First-principles data

When Cs<sub>8</sub>Ga<sub>11</sub>Cl (space group R-3c, no. 167) is calculated with DFT (r2SCAN), the bulk modulus K is 14 GPa. When Sc<sub>2</sub>ZrRu (space group Imm2, no. 44) is calculated with DFT (r2SCAN), the bulk modulus K is 92 GPa. We ran DFT (r2SCAN) on Zr<sub>4</sub>Ga<sub>2</sub>S (space group C2/m, no. 12) and found that its bulk modulus K is 123 GPa. When C<sub>12</sub>H<sub>8</sub>Br<sub>2</sub>CoN<sub>4</sub> (space group P-1, no. 2) is calculated with r2SCAN+rVV10, the bulk modulus K is 13 GPa. We ran DFT (r2SCAN) on Ba<sub>4</sub>Cu<sub>3</sub>ScO<sub>9</sub> (space group Pm-3n, no. 223) and found that its bulk modulus K is 124 GPa. When Cu5Au5Al2 (space group C2/m) is calculated with DFT (r2SCAN), the bulk modulus K is 150 GPa. We ran DFT (r2SCAN) on Ti<sub>2</sub>FeCo<sub>3</sub> (space group R-3m, no. 166) and found that its bulk modulus K is 164 GPa. We ran DFT (r2SCAN) on Lu<sub>6</sub>IrO<sub>12</sub> (space group R-3, no. 148) and found that its bulk modulus K is 164 GPa. When ScRu2Sb (space group Fm-3m) is calculated with DFT (r2SCAN), the bulk modulus K is 198 GPa. We ran DFT (r2SCAN) on Ru<sub>2</sub>GeSb (space group Pmc2<sub>1</sub>, no. 26) and found that its bulk modulus K is 163 GPa. When Zr<sub>6</sub>RuSb<sub>2</sub> (space group P-62m, no. 189) is calculated with DFT (r2SCAN), the bulk modulus K is 122 GPa. We ran r2SCAN+U on SrNi<sub>2</sub>O<sub>4</sub> (space group P2<sub>1</sub>/m, no. 11) and found that its bulk modulus K is 129 GPa. We ran r2SCAN+U on Cu<sub>3</sub>MgCr<sub>4</sub>O<sub>12</sub> (space group Im-3, no. 204) and found that its bulk modulus K is 227 GPa. When Sc6ZrSn (space group P4/mmm) is calculated with DFT (r2SCAN), the bulk modulus K is 63 GPa. When Sr<sub>8</sub>PdAu<sub>2</sub> (space group C2/m, no. 12) is calculated with DFT (r2SCAN), the bulk modulus K is 22 GPa. We ran DFT (r2SCAN) on Ca<sub>2</sub>MnRh<sub>2</sub> (space group Immm, no. 71) and found that its bulk modulus K is 78 GPa. When CrTeS4 (space group P2/m) is calculated with r2SCAN+rVV10, the bulk modulus K is 39 GPa. When Mg3ZrZn4 (space group P4/mmm) is calculated with DFT (r2SCAN), the bulk modulus K is 72 GPa. We ran DFT (r2SCAN) on Sr<sub>2</sub>YVO<sub>6</sub> (space group C2/m, no. 12) and found that its bulk modulus K is 154 GPa. We ran DFT (r2SCAN) on Bi<sub>3</sub>CuO<sub>6</sub> (space group P2/m, no. 10) and found that its bulk modulus K is 93 GPa. We ran DFT (r2SCAN) on Ca<sub>5</sub>Si<sub>4</sub> (space group C2/m, no. 12) and found that its bulk modulus K is 48 GPa. We ran DFT (r2SCAN) on Ba<sub>2</sub>SrBiO<sub>6</sub> (space group P2<sub>1</sub>/c, no. 14) and found that its bulk modulus K is 91 GPa. We ran DFT (r2SCAN) on Zr<sub>2</sub>Ni<sub>4</sub>InAl (space group P-3m1, no. 164) and found that its bulk modulus K is 155 GPa. When pyrochlore lanthanum dititanate (space group Fd-3m, no. 227) is calculated with DFT (r2SCAN), the bulk modulus K is 189 GPa.